Computed values

Li₂CuCoO₄ [Imma, no. 74], (1 0 3) surface
functional: DFT-r2SCAN
remark: may be polar
surface energy σ: 1.57 J m⁻²

Ba₂HfTiO₆ [P4mm, no. 99]
functional: DFT-HSE06
largest principal value of the lattice thermal conductivity tensor at 300 K (HSE06, phonon BTE): 6.31 W m-1 K-1